First-principles data

Calculations on interstitial Pd at the perfect screw dislocation in Ge (space group Fd-3m) (Burgers vector 1/2⟨110⟩, line along ⟨110⟩, core structure: glide set, reconstructed with a double period, one defect per 16.1 Å of line) with r2SCAN yield a d$_{min}$(Pd–X) in bulk, X = any neighboring atom, charge state 0 of 2.47 Å, a q_Löwdin(Pd), bulk, defect charge 0 of 0.37 e and a relaxation volume Ω$_{rel}$ in the bulk for charge state 0 of 15.0 Å³.